Computed values

| formula | symmetry | system | theory | electron affinity [eV] |
|---|---|---|---|---|
| YAgSn2Se4(10-1) slab | P2/m | a half layer of AgSnSe2 termination above YSnSe2, from the bulk band edges | r2SCAN+rVV10 | 4.19 |
| CuAlTeSe | Cc | (11-1) surface, ending in Cu over Se, from the bulk band edges | r2SCAN meta-GGA | 3.55 |
| Bi2MoO6 | Cmce | (110) surface, ending in O over Bi, O and MoO2, from the bulk band edges | HSE06 hybrid DFT | 6.52 |
| Rb2Pd3Se4(001) slab | Fddd | Rb termination above 2 Se, from the bulk band edges | HSE06 hybrid DFT | 2.43 |
| Ba3Al2P4(011) slab | Pnma | Ba termination above P, from the bulk band edges | HSE06 hybrid DFT | 1.15 |
| wurtz-stannite AgCd2GaSe4 | Pmn21 | (110) surface, ending in Ag over Se, from the bulk band edges | r2SCAN+rVV10 | 4.80 |
| Zn4P6N12Te(110) slab | I-43m | a half layer of P termination above 2 N, from the bulk band edges | HSE06 hybrid DFT | 1.74 |
| BaZn(CO3)F2(0001) slab | P63/m | F termination above Ba, from the bulk band edges | r2SCAN meta-GGA | 0.30 |
| CuGaSeS | I212121 | (110) surface, ending in CuGaSe2 over CuGaS2, from the bulk band edges | HSE06 hybrid DFT | 4.05 |
| Cd2SnSiP4(001) slab | I-4 | a half layer of P termination above CdSn, from the bulk band edges | HSE06 hybrid DFT | 3.81 |
| Rb2VO(P2O7) | P212121 | (011) surface, ending in O (out of 3 O) over 2 O (out of 3 O) and RbO, from the bulk band edges | r2SCAN+U | 3.15 |
| BaSbF5(100) slab | Pbcm | 2 F termination above Sb, from the bulk band edges | HSE06 hybrid DFT | 1.78 |
| SrIr2P2(10-11) slab | P3221 | SrIr termination above P, from the bulk band edges | HSE06 hybrid DFT | 2.79 |
| ZnGaON(110) slab | Pca21 | GaN termination above GaN, from the bulk band edges | r2SCAN meta-GGA | 4.47 |
| orthorhombic CaPbO3(100) slab | - | 2 O termination above CaO, from the bulk band edges | r2SCAN meta-GGA | 5.57 |
| Gd2V2O7(001) slab | C2 | O termination above V, from the bulk band edges | HSE06 hybrid DFT | 5.41 |